DFT results

formula, space group, theory, remark, highest optical phonon frequency at Γ [cm⁻¹]
Sn2CSi5, Cmm2, LDA, without LO-TO splitting, 580